Computed values

Formula  Functional  Remark  log10 k_fwd (s⁻¹ per site, unit coverages) at 200 °C  log10 k_fwd (s⁻¹ per site, unit coverages) at 300 °C  log10 k_fwd (s⁻¹ per site, unit coverages) at 400 °C  300 °C reverse rate constant per site at unit coverages, log10(k/s⁻¹)
c-[C(CH2CH3)CH(O)CHCHCHCH]* + O* → c-[C(CH2CH2)CH(O)CHCHCHCH]* + OH* on Ru(10-15)  harmonic transition-state theory on rev-vdW-DF2  this method missed its lab check on barriers  -3.8  -0.9  1.1  -0.7